Within HSE06 on r²SCAN geometries, an O atom (bonded to 1 Ga and 2 Zn; 2.51 Å from the defect) at an O vacancy (charge +2; the missing O was bonded to 2 In and 2 Zn; nearest metals Zn at 2.1 Å, In at 2.3 Å, In at 2.4 Å, Zn at 2.6 Å and Ga at 3.2 Å) in a-InGaZnO4 (remark: such values missed their lab check; a learned potential made the glass) is found to have an electric quadrupole coupling constant C_Q of the O-17 nucleus of 5.70 MHz.